Computed values

monoclinic C₁₂H₈N₂O₄S [C2/c]; r2SCAN+rVV10; electron density-of-states effective mass: 5.9 m₀; NC (300 K): 3.6e+20 cm⁻³; energy difference between the first and second conduction bands: 0.00 eV; hole effective mass: 2.5 m₀; density of states effective mass of holes: 2.5 m₀; effective density of states at the valence band edge at 300 K: 1e+20 cm⁻³